Computed values

At the r²SCAN+rVV10 with HSE06 band edges level, Be on Bi's site in BiSbTe3 (P2/m) (an ordered alloy, with the pure elements as reservoirs) (remark: an unsure finite-size correction; not checked against measurements) shows a defect formation energy E^f for a mid-gap Fermi level of 0.42 eV and a lowest-formation-energy charge state at midgap of -1 e.
At the r²SCAN+rVV10 with HSE06 band edges level, Sb-site Sn (Sn$_\text{Sb}$) in tetragonal ordered AlSb$_{0.5}$As$_{0.5}$ (P-4m2, no. 115) (ordered alloy, chemical potentials referenced to the elemental phases) (remark: not checked against measurements) shows a defect formation energy E^f for a mid-gap Fermi level of 1.49 eV and a lowest-formation-energy charge state at midgap of -1 e.
According to r²SCAN+rVV10 with HSE06 band edges, As-site W (W$_\text{As}$) in monoclinic As$_{2}$Se$_{3}$ (occupying the 4e lattice site, which has 3 selenium nearest neighbours at 2.43 Å on average, with atoms exchanged with the pure elemental phases) (remark: a lower state may be missing; not checked against measurements) has a defect formation energy E^f for a mid-gap Fermi level of 1.77 eV and a lowest-formation-energy charge state at midgap of 0.00 e.
At the r²SCAN+rVV10 with HSE06 band edges level, Fe on Ga's site in GaAlSb2 (P-4m2) (an ordered alloy, with the pure elements as reservoirs) (remark: not checked against measurements) shows a defect formation energy E^f for a mid-gap Fermi level of 1.72 eV and a lowest-formation-energy charge state at midgap of -1 e.
At the r²SCAN+rVV10 with HSE06 band edges level, the K interstitial (K$_\text{i}$) in zinc-blende InSb (F-43m, no. 216) (μ$_{i}$ = μ$_{i}$(pure element) for every species) (remark: an unsure finite-size correction; a lower state may be missing; not checked against measurements) shows a defect formation energy E^f for a mid-gap Fermi level of -0.17 eV and a lowest-formation-energy charge state at midgap of 1 e.
At the rev-vdW-DF2 with HSE06 band edges level, the Fe interstitial (Fe$_\text{i}$) in rhombohedral InSe (μ$_{i}$ = μ$_{i}$(pure element) for every species) (remark: a lower state may be missing; not checked against measurements) shows a defect formation energy E^f for a mid-gap Fermi level of 2.06 eV and a lowest-formation-energy charge state at midgap of 1 e.
At the rev-vdW-DF2 with HSE06 band edges level, Nb on Ge's site in Ge4SeS3 (P-1) (an ordered alloy, on the 2i site with 3 S neighbours at a mean 2.44 Å, with the pure elements as reservoirs) (remark: not checked against measurements) shows a defect formation energy E^f for a mid-gap Fermi level of 0.57 eV and a lowest-formation-energy charge state at midgap of 0.00 e.
According to HSE06, the Au interstitial (Au$_\text{i}$) in zinc-blende CdTe (μ$_{i}$ = μ$_{i}$(pure element) for every species) (remark: a lower state may be missing; not checked against measurements) has a defect formation energy E^f for a mid-gap Fermi level of 1.03 eV, a lowest-formation-energy charge state at midgap of 1 e and a formation energy at the VBM for charge state +1 of 0.25 eV.
At the HSE06 level, the Ni interstitial (Ni$_\text{i}$) in orthorhombic Si$_{2}$CN$_{4}$ (Aea2, no. 41) (μ$_{i}$ = μ$_{i}$(pure element) for every species) (remark: a lower state may be missing; a hybrid suits this metal reservoir poorly; not checked against measurements) shows a defect formation energy E^f for a mid-gap Fermi level of 1.67 eV, a lowest-formation-energy charge state at midgap of 1 e, a formation energy at the VBM for charge state +2 of -2.67 eV, a formation energy at the VBM for charge state +1 of -1.22 eV, a formation energy at the VBM for charge state 0 of 2.09 eV and a formation energy at the VBM for charge state -1 of 6.17 eV.
At the rev-vdW-DF2 with HSE06 band edges level, Ir on Mg's site in MgZnSe2 (P-4m2) (an ordered alloy, with the pure elements as reservoirs) (remark: not checked against measurements) shows a defect formation energy E^f for a mid-gap Fermi level of 4.99 eV and a lowest-formation-energy charge state at midgap of 0.00 e.
At the r²SCAN with HSE06 band edges level, Ga-site Ti (Ti$_\text{Ga}$) in cubic ordered Ga$_{0.875}$Al$_{0.125}$As (F-43m, no. 216) (ordered alloy, Wyckoff 24g, coordinated by 4 As at an average 2.46 Å, chemical potentials set to the elemental phases (all Δμ = 0)) (remark: not checked against measurements) shows a defect formation energy E^f for a mid-gap Fermi level of 0.46 eV and a lowest-formation-energy charge state at midgap of 0.00 e.
At the rev-vdW-DF2 with HSE06 band edges level, Mg-site Ru (Ru$_\text{Mg}$) in Al$_{2}$MgO$_{4}$ spinel (Fd-3m, no. 227) (μ$_{i}$ = μ$_{i}$(pure element) for every species) (remark: not checked against measurements) shows a defect formation energy E^f for a mid-gap Fermi level of 8.34 eV and a lowest-formation-energy charge state at midgap of 0.00 e.